At the r2SCAN level, Mg substituting for Cu at the (211) twin boundary in θ-CuAl2 (substituting for Cu 2.8 Å from the boundary plane, one solute atom per 0.74 nm²) (remark: not checked against measurements; a lower, rearranged form isn't counted) shows an E_seg relative to a substitutional site in bulk CuAl2 (negative if bound) of 0.09 eV.